Calculated properties

[r2SCAN] ordered In0.4Ga0.2Al0.4N (space group I-4m2, No. 119), neutral N vacancy (next to 2 Al and 2 Ga), 50-atom cell, chemical potentials of the pure elements: defect formation energy = 4.45 eV
[HSE06+D3(BJ)] NbW3S2Se6 (space group Imm2, No. 44), neutral Se antisite on the W site (next to 4 S and 2 Se), 24-atom cell, chemical potentials of the pure elements (remark: doubtful: it includes the strain energy of another functional's geometry): defect formation energy = 4.09 eV
[BEEF-vdW] MnNi14As (space group P4/mmm, No. 123), neutral Ni vacancy (site 5 of 5), 32-atom cell, chemical potentials of the pure elements (remark: doubtful: it includes the strain energy of another functional's geometry): defect formation energy = 1.08 eV
[HSE06] Re3P4 (space group P-1, No. 2), neutral P vacancy (next to 1 P and 4 Re), rhenium-rich, 35 atoms/cell (remark: doubtful: it includes the strain energy of another functional's geometry): defect formation energy = 2.91 eV
[BEEF-vdW] RuCo2Ni (space group P4/mmm, No. 123), neutral O interstitial, 32-atom cell, chemical potentials of the pure elements (remark: doubtful: it includes the strain energy of another functional's geometry): defect formation energy = 0.41 eV
[HSE06] AgAuSn (space group F-43m, No. 216), neutral Ag vacancy, 24-atom cell, chemical potentials of the pure elements (remark: doubtful: it includes the strain energy of another functional's geometry): defect formation energy = 0.57 eV
[r2SCAN] SrPd2Zn (space group C2/m), neutral Pd vacancy, 36-atom cell, from the pure elements: defect formation energy = 1.92 eV
[PBEsol] Cs4TlBi3 (space group Pmm2, No. 25), neutral Tl antisite on the Bi site (site 2 of 3), 32-atom cell, chemical potentials of the pure elements: defect formation energy = 1.08 eV
[PBEsol] TiV2N (space group P4/nmm, No. 129), neutral N vacancy, 32-atom cell, chemical potentials of the pure elements: defect formation energy = 3.87 eV
[PET-MAD-S 1.6 (machine-learned potential)] LaRhSi2 (space group P21/m), neutral Rh-on-Si antisite (3-fold site), 32-atom cell, from the pure elements: defect formation energy = -0.06 eV
[r2SCAN] ScTi3 (space group P6_3/mmc, No. 194), neutral Ti vacancy, titanium-rich, 24 atoms/cell: defect formation energy = 2.21 eV
[MACE-MPA-0 (machine-learned potential)] Sr2Ca3Zn2 (space group P-1, No. 2), neutral Ca vacancy (4-fold site), 35-atom cell, chemical potentials of the pure elements: defect formation energy = 1.11 eV